r2SCAN+rVV10 run on amorphous phase of As2Se3, reaction As-Se + NH3 → As-NH2 + H-Se of one molecule with one As-Se bond, transition state for one 2.46 Å As–Se bond chosen for a low TS energy, attacked As bonded to 3 Se, leaving Se bonded to 2 As with a bond angle of 91° (remark: a learned potential made the glass) finished: net atomic charge on the attacked As (Bader) = 0.83 e, net atomic charge of the leaving Se from Bader analysis = -0.35 e, Bader charge on the N atom of the molecule = -1.26 e, Bader effective charge of the H atom that undergoes transfer = 0.18 e